First-principles data

slab model of the orthorhombic Pca21 HfO2 (110) surface (free-standing, 8 cation layers), c as the polar axis, biaxial strain of -1.5%, no adsorbates by r2SCAN+rVV10 (remark: not checked against measurements) -> surface energy (mean of both faces, relative to the equally strained crystal) 2.17 J/m2, ΔE vs. unstrained bulk m-phase (P21/c) 666.2 meV per cation, bulk energy difference ΔE (equally strained parent crystal minus unstrained monoclinic P21/c) 67.5 meV per cation, abs. face-to-face vacuum-level offset 0.01 eV
free-standing (101) slab of tetragonal (P42/nmc) ZrO2 with 10 cation layers, Miller indices referred to a 3.6 × 3.6 × 5.2 Å cell, clean surface by LDA on r2SCAN+rVV10 geometries (remark: not checked against measurements) -> surface energy (mean of both faces) 1.42 J/m2, total energy relative to the bulk m-phase (P21/c) 256.4 meV per cation, parent bulk phase energy with the monoclinic (P21/c) bulk set to zero 54.7 meV per cation, abs. face-to-face vacuum-level offset 0.00 eV